Simulation summary

Within LAK with a full core hole on r²SCAN geometries, an O atom (neighbours Zn at 1.88 Å (which has 4 O), Zn at 1.98 Å (4 O), Zn at 2.12 Å (4 O), In at 2.30 Å (6 O)) in amorphous ternary oxide containing indium and zinc in a mole ratio of 1 to 5 (defect-free, quenched sample 3, 1 eV broadening, energy scale calibrated to ZnO's measured peak) (remark: not checked against measurements; a learned potential made the glass) is found to have an oxygen K-edge photoabsorption cross section at peak 1 of 3 of 0.86 Mb, an absolute height of the 2nd of 3 peaks in the oxygen K-edge absorption spectrum of 0.78 Mb and an oxygen K-edge X-ray absorption cross section at peak 3 of 3 of 0.50 Mb. An O atom (neighbours Zn at 1.96 Å (which has 4 O), Zn at 1.99 Å (4 O), In at 2.17 Å (6 O), Zn at 2.21 Å (5 O)) in amorphous ternary oxide containing indium and zinc in a mole ratio of 1 to 2 (defect-free, quenched sample 1, 1 eV broadening, energy scale calibrated to ZnO's measured peak) was studied in r²SCAN with a full core hole (remark: not checked against measurements; a learned potential made the glass), where its oxygen K-edge photoabsorption cross section at peak 1 of 4 equals 0.94 Mb, its absolute height of the 2nd of 4 peaks in the oxygen K-edge absorption spectrum equals 0.86 Mb, its oxygen K-edge X-ray absorption cross section at peak 3 of 4 equals 0.52 Mb and its O K-edge XAS peak cross-section (peak 4 of 4) equals 0.37 Mb. Within r²SCAN with a full core hole, an O atom (of a hydroxyl; neighbours Zn at 1.97 Å (which has 4 O), Zn at 2.07 Å (4 O), Zn at 2.08 Å (4 O); H at 0.973 Å; 0.97 Å from the defect) at interstitial H (charge +1; as a hydroxyl; nearest metals Zn at 2.5 Å, Zn at 2.5 Å, Zn at 2.5 Å, Zn at 2.8 Å and Zn at 2.8 Å) in amorphous ternary oxide containing gallium and zinc in a mole ratio of 1 to 2 (1 eV broadening, energy scale calibrated to ZnO's measured peak) (remark: not checked against measurements; a learned potential made the glass) is found to have an oxygen K-edge photoabsorption cross section at peak 1 of 3 of 1.78 Mb, an absolute height of the 2nd of 3 peaks in the oxygen K-edge absorption spectrum of 0.51 Mb and an oxygen K-edge X-ray absorption cross section at peak 3 of 3 of 0.45 Mb. An O atom (of a hydroxyl; neighbours Zn at 2.12 Å (which has 4 O), In at 2.29 Å (5 O), In at 2.60 Å (6 O); H at 0.986 Å; 0.99 Å from the defect) at interstitial H (charge +1; as a hydroxyl; nearest metals Zn at 2.6 Å, Zn at 2.6 Å, In at 2.8 Å, In at 2.9 Å and Ga at 3.2 Å) in a-InGaZnO₄ (low density, 5.24 g/cc) (1 eV broadening, energy scale calibrated to ZnO's measured peak) was studied in LAK with a full core hole on r²SCAN geometries (remark: not checked against measurements; a learned potential made the glass), where its oxygen K-edge photoabsorption cross section at peak 1 of 2 equals 1.04 Mb and its absolute height of the 2nd of 2 peaks in the oxygen K-edge absorption spectrum equals 1.18 Mb. An O atom (neighbours Ga at 1.84 Å (which has 5 O), Ga at 1.87 Å (4 O)) in amorphous InGaZnO_x (In/Ga/Zn molar ratio 2/3/1) (defect-free, quenched sample 5, 1 eV broadening, energy scale calibrated to ZnO's measured peak) was studied in r²SCAN with a full core hole (remark: not checked against measurements; a learned potential made the glass), where its oxygen K-edge photoabsorption cross section at peak 1 of 3 equals 1.38 Mb, its absolute height of the 2nd of 3 peaks in the oxygen K-edge absorption spectrum equals 0.43 Mb and its oxygen K-edge X-ray absorption cross section at peak 3 of 3 equals 0.38 Mb. Within LAK with a full core hole on r²SCAN geometries, an O atom (of a hydroxyl; neighbours Ga at 1.95 Å (which has 5 O), Ga at 2.06 Å (5 O), In at 2.39 Å (6 O); H at 0.973 Å; 0.97 Å from the defect) at interstitial H (charge +1; as a hydroxyl; nearest metals Ga at 2.3 Å, Ga at 2.4 Å, In at 2.8 Å, Ga at 3.0 Å and Ga at 3.0 Å) in amorphous ternary oxide containing indium and gallium in a mole ratio of 1 to 2 (1 eV broadening, energy scale calibrated to ZnO's measured peak) (remark: not checked against measurements; a learned potential made the glass) is found to have an oxygen K-edge photoabsorption cross section at peak 1 of 2 of 1.54 Mb and an absolute height of the 2nd of 2 peaks in the oxygen K-edge absorption spectrum of 0.73 Mb. An O atom (of a hydroxyl; neighbours Zn at 1.97 Å (which has 4 O), Zn at 1.97 Å (4 O), Zn at 2.10 Å (4 O); H at 0.986 Å; 0.99 Å from the defect) at interstitial H (charge +1; as a hydroxyl; nearest metals Zn at 2.4 Å, Zn at 2.5 Å, Zn at 2.6 Å, Ga at 2.9 Å and Zn at 3.2 Å) in amorphous InGaZnO_x (In/Ga/Zn molar ratio 2/1/3) (1 eV broadening, energy scale calibrated to ZnO's measured peak) was studied in LAK with a full core hole on r²SCAN geometries (remark: not checked against measurements; a learned potential made the glass; includes a lasting rearrangement of the glass), where its X-ray absorption cross section at the single peak of the oxygen K edge equals 1.61 Mb. An O atom (of a hydroxyl; neighbours Zn at 2.05 Å (which has 5 O), Zn at 2.06 Å (4 O), In at 2.37 Å (5 O); H at 0.966 Å; 0.97 Å from the defect) at interstitial H (charge +1; as a hydroxyl; nearest metals Zn at 2.5 Å, Zn at 2.6 Å, In at 2.8 Å, Zn at 2.8 Å and Zn at 2.9 Å) in amorphous In-Ga-Zn oxide (In:Ga:Zn = 1:1:2) (1 eV broadening, energy scale calibrated to ZnO's measured peak) was studied in r²SCAN with a full core hole (remark: not checked against measurements; a learned potential made the glass), where its oxygen K-edge photoabsorption cross section at peak 1 of 3 equals 1.05 Mb, its absolute height of the 2nd of 3 peaks in the oxygen K-edge absorption spectrum equals 1.03 Mb and its oxygen K-edge X-ray absorption cross section at peak 3 of 3 equals 0.38 Mb. Within r²SCAN with a full core hole, an O atom (neighbours Ga at 1.88 Å (which has 5 O), Zn at 1.91 Å (4 O), Zn at 1.98 Å (5 O), Zn at 2.34 Å (5 O)) in amorphous ternary oxide containing gallium and zinc in a mole ratio of 1 to 1 (defect-free, quenched sample 4, 1 eV broadening, energy scale calibrated to ZnO's measured peak) (remark: not checked against measurements; a learned potential made the glass) is found to have an oxygen K-edge photoabsorption cross section at peak 1 of 3 of 1.14 Mb, an absolute height of the 2nd of 3 peaks in the oxygen K-edge absorption spectrum of 0.86 Mb and an oxygen K-edge X-ray absorption cross section at peak 3 of 3 of 0.47 Mb. An O atom (neighbours In at 2.00 Å (which has 4 O), In at 2.13 Å (6 O), In at 2.14 Å (6 O); 2.74 Å from the defect) at an O vacancy (charge +2; the missing O was bonded to 4 In; nearest metals In at 2.3 Å, In at 2.5 Å, In at 2.5 Å, In at 2.7 Å and In at 3.7 Å) in amorphous In₂O₃ (a-In₂O₃) (1 eV broadening, energy scale calibrated to ZnO's measured peak) was studied in r²SCAN with a full core hole (remark: not checked against measurements; a learned potential made the glass), where its oxygen K-edge photoabsorption cross section at peak 1 of 4 equals 0.99 Mb, its absolute height of the 2nd of 4 peaks in the oxygen K-edge absorption spectrum equals 0.54 Mb, its oxygen K-edge X-ray absorption cross section at peak 3 of 4 equals 0.50 Mb and its O K-edge XAS peak cross-section (peak 4 of 4) equals 0.44 Mb. An O atom (neighbours Ga at 1.84 Å (which has 4 O), Zn at 1.93 Å (4 O), Zn at 1.96 Å (4 O)) in amorphous InGaZnO_x (In/Ga/Zn molar ratio 1/2/1) (defect-free, quenched sample 8, 1 eV broadening, energy scale calibrated to ZnO's measured peak) was studied in r²SCAN with half a core hole (remark: not checked against measurements; a learned potential made the glass), where its oxygen K-edge photoabsorption cross section at peak 1 of 3 equals 1.05 Mb, its absolute height of the 2nd of 3 peaks in the oxygen K-edge absorption spectrum equals 1.06 Mb and its oxygen K-edge X-ray absorption cross section at peak 3 of 3 equals 0.51 Mb. Within r²SCAN with half a core hole, the mean spectrum of 8 random O atoms in amorphous In-Ga-Zn oxide (In:Ga:Zn = 3:2:1) (defect-free, quenched sample 7, 1 eV broadening, energy scale calibrated to ZnO's measured peak) (remark: not checked against measurements; a learned potential made the glass) is found to have an oxygen K-edge photoabsorption cross section at peak 1 of 2 of 0.92 Mb and an absolute height of the 2nd of 2 peaks in the oxygen K-edge absorption spectrum of 0.88 Mb.